Simulation summary

rhombohedral ordered Sn$_{0.25}$Si$_{0.25}$Ge$_{0.5}$ (R3m, #160), -1.5% biaxial strain in the (0001) plane; DFT-HSE06 (remark: doubtful); computed band gap: 0.32 eV
NaRuO3 (R-3c); DFT (LDA); computed band gap: 0.00 eV